Simulation summary

ordered InTe0.125S0.125Se0.75 (space group R3m) by r2SCAN+D3(BJ) => electron band mass 0.11 m0
ordered Cd0.75Zn0.25S0.75Se0.25 (space group Pm), uniaxial strain ∥ [010]: +2.25%, transverse dimensions constant by GLLB-SC => electron band mass 0.15 m0
In6AlAs7 (space group Cm) by r2SCAN+D3(BJ) => electron band mass 0.03 m0
SnMgS2 (space group P4mm) by vdW-DF-cx (remark: doubtful) => electron band mass 0.23 m0